DFT results

Crystal; Symmetry; Method; Static relative permittivity; observed
Ca2Nb2O7; P-1; r2SCAN; 10.3; Ca2Nb2O7 (P21): static permittivity = 45 (298 K, approximate, at 50 MHz)
monoclinic Sr2InF7; P2_1/c, monoclinic; r2SCAN; 8.0; -
orthorhombic KSc2F7; Cmmm, orthorhombic; r2SCAN; 9.1; -
LaTiF7; P21/c; r2SCAN; 9.9; -